Q: What does rev-vdW-DF2 give for the reaction SiC* → C* + Si* on Ni-terminated δ-Ni2Si(100) (axes b < a < c) (remark: not checked against measurements; the surface itself rearranges)?
A: The Δ<sub>r</sub>E for separately adsorbed species is -0.02 eV.

Task: estimate the r²SCAN on r²SCAN+rVV10 geometries result for the reaction Si-O + HF → Si-F + H-O of one molecule with one Si-O bond in amorphous MgSiO3 (at one 1.65 Å bond picked for a low transition state, with the attacked Si bonded to 4 O, and the leaving O to 1 Si and 2 Mg at angles of 93° and 113° to the bond) (remark: the same calculation in r2SCAN+rVV10 missed its lab check on reaction energies; a learned potential made the glass; other bonds change too; the search is unsure in glasses with a metal; the molecule splits at another bond first).
Answer: energy of reaction from the separated gas molecule and glass, negative when energetically favored -0.69 eV

Q: What does optB88-vdW//r²SCAN+rVV10 give for the reaction SiH2I2 → SiH2I* + I* at a full inhibitor layer of butanethiol (bound by BuSH → C4H9* + S* + ½ H2; 2.7 per nm²) on bare W(110) (1.48 nm² cell) (remark: not checked against measurements; other bonds change too; the inhibitors move aside, over an unknown barrier)?
A: The E(adsorbed products) − E(separated reactants) is -2.85 eV.

Task: estimate the r²SCAN+rVV10 result for the reaction SiH3* + H* → SiH2* + H2(g) (elimination from an adsorbed fragment; the group's H leaves with the other site's H) at two bonded surface atoms (Ge-SiH3 and Ge-H) on H-terminated Ge(110) except at the reaction site (1.36 nm² simulation cell) (remark: not checked against measurements; other bonds change too).
Answer: reaction energy ΔE<sub>r</sub> to the isolated products 1.64 eV, pre-desorption reaction energy (to adsorbed products) 1.59 eV and energy cost of desorbing the gaseous product from the surface 0.05 eV

Q: What does optB88-vdW//rev-vdW-DF2 give for the reaction Ta((CH3)3CN)(N(CH3)2)3(NH)* → Ta((CH3)3CN)(HN(CH3)2)(N(CH3)2)2N* on N-terminated ε-TaN(10-11) (remark: this method puts whole depositions too far uphill)?
A: The Δ<sub>r</sub>E for separately adsorbed species is 0.05 eV.

Q: What does r²SCAN+rVV10 give for the reaction O-H* + SiHCl3 → O-SiHCl2* + HCl on a-Si<sub>2</sub>N<sub>2</sub>O surface with 1.7 NH<sub>2</sub> nm⁻², 3.4 OH nm⁻² and 3.4 NH nm⁻² (1.18 nm² periodic slab model) (remark: not checked against measurements; its edge-sharing tetrahedra may be unusually reactive; one patch of a glass that a learned potential made; the adsorbed by-product has given its proton to another atom; the slab has a lower form)?
A: The E(adsorbed products) − E(separated reactants) is -1.37 eV and the reaction energy for desorption of the gaseous product is 0.81 eV.

Task: estimate the ωB97M-V//r²SCAN+rVV10 result for the reaction O-H* + MoOCl4 → O-MoCl4(OH)* on a-Ta<sub>2</sub>O<sub>5</sub> (4.7 OH/nm²) (1.27 nm² periodic slab model) (remark: not checked against measurements; one patch of a glass that a learned potential made; the slab has a lower form).
Answer: E(adsorbed products) − E(separated reactants) -0.65 eV

Q: What does rev-vdW-DF2//r²SCAN+rVV10 give for the reaction MoO2Cl2 → MoO2Cl* + Cl* at a full inhibitor layer of methanesulfonic acid (bound by MeSO3H → CH3SO3* + ½ H2; 5.9 per nm²) on clean Mo(110) surface (1.54 nm² periodic slab model) (remark: not checked against measurements; includes a rearrangement of the surface; the inhibitors move aside, over an unknown barrier)?
A: The E(adsorbed products) − E(separated reactants) is 0.27 eV.

Q: What does rev-vdW-DF2 give for the decomposition AlCl₃F* → AlCl₃* + F* over Al-terminated γ-TiAl(110) (remark: this method puts whole depositions too far uphill)?
A: The Δ<sub>r</sub>E for separately adsorbed species is 0.04 eV.

Task: estimate the rev-vdW-DF2 result for Cl transfer from adsorbed Al(N(CH<sub>3</sub>)<sub>2</sub>)2Cl to the Al-terminated Al<sub>3</sub>Ta(110) surface to leave adsorbed Al(N(CH<sub>3</sub>)<sub>2</sub>)2 (remark: this method puts whole depositions too far uphill).
Answer: Δ<sub>r</sub>E for separately adsorbed species 0.64 eV

Q: What does rev-vdW-DF2 give for c-[CCH(O)CH<sub>2</sub>CH<sub>2</sub>CCHCH<sub>2</sub>CH<sub>2</sub>]* + O* → c-[CCH(O)CH<sub>2</sub>CH<sub>2</sub>CCHCH<sub>2</sub>CH]* + OH* on Ir(111) (remark: not checked against measurements)?
A: The Δ<sub>r</sub>E for separately adsorbed species is -0.36 eV.

Q: What does rev-vdW-DF2 give for the dissociation of adsorbed Cp into adsorbed cyclo[CCHCHCHCH] and an adsorbed H atom on the Al-terminated RuAl(100) surface (remark: not checked against measurements)?
A: The Δ<sub>r</sub>E for separately adsorbed species is 0.40 eV.